Simulation summary

At the HSE06 hybrid DFT level, the (10-11) surface of Li2BaCd2Ge2 (R-3m) (7.8 Å film) shows a calculated minimum direct band gap of 0.599 eV.

At the HSE06 hybrid DFT level, a (001) film of Pt6Ni2Al (about 8 Å thick (on the ordered crystal's own axes), with Ir for the outermost Pt) (remark: doubtful) shows a work function Φ of 5.05 eV.

At the DFT-LDA level, monoclinic Li3Al2GaO6 (Cm) shows an atomic volume of 10.1 Å^3/atom.

According to HSE06 hybrid DFT, hexagonal Sc2ZnAl3(10-10) surface (P63/mmc) (9.2 Å thick) has a work function Φ of 3.56 eV.

According to DFT (PBEsol), orthorhombic Sn3CSi12 (Fmm2) has a ΔHf of 0.16 eV/atom.

At the DFT (PBEsol) level, orthorhombic Ti2ZnN(001) surface (Cmcm) (8.3 Å thick) shows a density of states N(E) averaged over approximately EF ± 0.2 eV of 0.722 states/eV per atom.

According to r2SCAN meta-GGA, orthorhombic CaTi2N3(010) surface (Immm) (6.2 Å thick) has a surface energy γ of 1.33 J/m^2.

At the PET-OMAD-S (machine-learned potential) level, YRhAl4Ge2 (R-3m) shows an elastic stiffness constant C44 of 55.57 GPa, a Poisson's ratio from the Hill-averaged bulk and shear moduli of 0.265, a polycrystalline longitudinal elastic wave velocity vl of 5.618 km/s, a vt (polycrystal) of 3.177 km/s and a ΘD (elastic) of 395.5 K.